DFT results

Task: estimate the PBEsol+D3(BJ) result for Na8InHg3Pb4 [P-6m2] (+1.5% biaxial strain in the (0001) plane).
Answer: DOS within ~0.4 eV of EF 0.320 states/eV per atom

Task: estimate the MACE-MPA-0 (machine-learned potential) result for ZrSiTe [P4/nmm].
Answer: frequency of the lowest Γ-point optical mode (negative values denote imaginary frequencies) 66.88 1/cm

Task: estimate the r2SCAN meta-GGA result for NbW3CN3 [P3m1].
Answer: DOS within ~0.2 eV of EF 0.369 states/eV per atom

Task: estimate the DFT (PBEsol) result for Sr2ZrSnO6 [I4/m] (remark: doubtful: it includes the strain energy of another functional's geometry).
Answer: E_form -2.9 eV/atom

Task: estimate the DFT (PBE) result for Mn3PtNi8 [P4/mmm] ((001) plane strained biaxially by +2.4%).
Answer: strain perpendicular to the (001) plane -2.780 %

Task: estimate the DFT (PBE) result for ScSi2NbO8 [I-4m2].
Answer: ρ_calc 4.184 g/cm3, ⟨dNN⟩ 1.714 angstrom, cell parameter a 6.549 angstrom, c-axis lattice parameter 5.959 angstrom and average distance from the Sc site to its 8 nearest neighbors 2.212 angstrom

Q: What does DFT (PBEsol) give for MgB2CGe [Pmn21]?
A: The V/N is 13 A^3/atom.

Task: estimate the DFT (PBE) result for SnSi2O6 [C222] (under 12 GPa pressure).
Answer: V/N 12 A^3/atom